First-principles data

[r2SCAN meta-GGA] wurtzite AlN (P63mc), B on Al's site next to interstitial N, charge -1, atom: N with 1 B at 1.47 Å, 1 N at 1.49 Å and 3 Al at 1.97 to 2.16 Å, part of the defect: ground-state q_Bader(N) = -1.57 e, defect-induced change in the Bader charge on nitrogen = 0.83 e
[r2SCAN on r2SCAN+rVV10 geometries] bare Rh(111) surface, N atom (in C2H6N; bonded to 2 C, and to 2 Rh of the surface) of reacted Sn(NMe2)4 (split into C6H18N3Sn (on Rh) and C2H6N (on Rh)), coverage 1.01 per nm² (remark: other products may be lower): ground-state partial charge on N from Bader analysis = -1.00 e, N Bader charge (core-hole state, incl. hole charge) = -1.10 e, Bader electron gain ΔN of the adsorbate in response to core ionization (overestimates the transferred charge) = 0.78
[r2SCAN on r2SCAN+rVV10 geometries] bare W(110), N atom (bonded to 2 H and N, and to W of the surface; one of 2 alike) of intact adsorbed N2H4, coverage 0.88 per nm²: ground-state partial charge on N from Bader analysis = -0.87 e, N Bader charge (core-hole state, incl. hole charge) = -1.06 e, Bader electron gain ΔN of the adsorbate in response to core ionization (overestimates the transferred charge) = 0.68
[r2SCAN meta-GGA] single N atom inserted into amorphous Ta₄N₅, in one cell, at the highest saddle of the easiest endless path, with nearby atoms Ta 1.87, Ta 1.93, Ta 2.06 Å away (remark: a learned potential made the glass): N net atomic charge (Bader partitioning) = -1.32 e, rough estimate of the partial volume of nitrogen = 8.9 Å³, Δr_max over all host atoms (found for Ta) = 0.42 angstrom
[r2SCAN meta-GGA] β-N₄Si₃, carbon–carbon complex (C_N–C_N), charge 0, on the N site with 3 Si at 1.73 Å, atom: N with 3 Si at 1.70 to 1.72 Å, 2.8 Å from the defect: ground-state q_Bader(N) = -2.31 e, defect-induced change in the Bader charge on nitrogen = 0.00 e
[r2SCAN on r2SCAN+rVV10 geometries] (101)-oriented α-cristobalite SiO₂ with a single-silanol surface concentration of 4.9 × 10¹⁴ cm⁻², N atom (in C4H12N2Si; bonded to 2 C and Si; accepting an H bond from O) of the adsorbed product of the step O-SiH(NMe2)2* + H → O-Si(NMe2)2* + H2 (earlier: SiH(NMe2)3 binds at O-H and loses NMe2 as HNMe2), coverage 0.61 per nm² (remark: the product may have lower forms): ground-state partial charge on N from Bader analysis = -1.50 e, N Bader charge (core-hole state, incl. hole charge) = -1.32 e, Bader electron gain ΔN of the adsorbate in response to core ionization (overestimates the transferred charge) = 0.13
[r2SCAN meta-GGA] CSi (F4̄3m), N solute atom at an Si lattice site, coherent TB on (111),, a rotation twin, charge +1: QTAIM charge of N in the site adjacent to the fault plane = -0.61 e, shortest interatomic distance from N at the site adjacent to the fault plane (closest site) = 1.682 angstrom, Bader charge on N in the bulk-like region far from the fault = -0.61 e, nearest-neighbor distance of N far from the fault = 1.679 angstrom
[r2SCAN on r2SCAN+rVV10 geometries] bare NiAl(110), N atom (bonded to 2 C and Sn) of intact adsorbed Sn(NMe2)4, coverage 1.08 per nm² (remark: partly dissociated, with a bond stretched by over 18%): ground-state partial charge on N from Bader analysis = -1.30 e
[r2SCAN on r2SCAN+rVV10 geometries] gaseous tert-butylhydrazine (tBuNHNH2), N atom (bonded to 2 H and N), isolated molecule: ground-state partial charge on N from Bader analysis = -0.78 e, N Bader charge (core-hole state, incl. hole charge) = -0.91 e
[r2SCAN on r2SCAN+rVV10 geometries] bare Cu(111), N atom (bonded to H, N and C) of intact adsorbed benzotriazole, coverage 1.14 per nm²: ground-state partial charge on N from Bader analysis = -0.87 e, N Bader charge (core-hole state, incl. hole charge) = -1.01 e, Bader electron gain ΔN of the adsorbate in response to core ionization (overestimates the transferred charge) = 0.92
[r2SCAN meta-GGA] wurtzite GaN (P63mc), interstitial Pt, charge 0: Bader effective charge of an individual N atom at a distance of 2.0 Å from the defect center = -1.46 e, Bader effective charge of an individual N atom at a distance of 2.1 Å from the defect center = -1.46 e, Bader effective charge of an individual Ga atom at a distance of 2.2 Å from the defect center = 1.34 e, average partial charge from Bader analysis of 2 gallium atoms 2.5 Å away from the defect center = 1.60 e, Bader effective charge of an individual N atom at a distance of 2.5 Å from the defect center = -1.58 e, average partial charge from Bader analysis of 2 gallium atoms 2.6 Å away from the defect center = 1.62 e
[r2SCAN on r2SCAN+rVV10 geometries] (111) surface of iridium with 25% of its fcc hollows occupied by oxygen in a 2×2 superstructure, N atom (bonded to 2 C and Zr; N-C 1.37 to 1.45 Å, N-Zr 2.15 Å; one of 2 alike) of intact adsorbed ZrCp(NMe2)3, coverage 0.98 per nm²: ground-state partial charge on N from Bader analysis = -1.29 e, N Bader charge (core-hole state, incl. hole charge) = -1.24 e, Bader electron gain ΔN of the adsorbate in response to core ionization (overestimates the transferred charge) = 0.67